Computed values

RPBE ΔSCF on r²SCAN+rVV10 geometries run on half-monolayer (2×1) phase of O in triply coordinated sites on W(110), surface W atom (bonded to 2 O and 10 W, and to O and Ru of the adsorbate; 1.0 Å below the adsorbate-free surface's top heavy atom; W-O 1.98 to 2.17 Å, W-W 2.76 to 3.37 Å, W-adsorbate O 2.13 Å, W-adsorbate Ru 2.59 Å) beside reacted RuO4 (split into O2Ru (on W) and 2 × O (on W)), adsorption density 0.88 nm⁻² (remark: its lab check passed, but had no case like this; other products may be lower) finished: EB(W 4f7/2) (EF = 0, calibrated to one experimental line) = 32.03 eV, W 4f7/2 core-level shift with respect to the substrate line = 0.64 eV